Calculated properties

Si7Ge3Sn4 (space group R3m) was studied in PET-OMAD-S (machine-learned potential) (remark: without LO-TO splitting), where its highest optical phonon frequency at Γ equals 458 cm⁻¹.
Within DFT (r2SCAN), WO3 (space group Cmcm) (-3% uniaxial strain along [100]) (remark: without LO-TO splitting) is found to have a highest optical phonon frequency at Γ of 1006 cm⁻¹.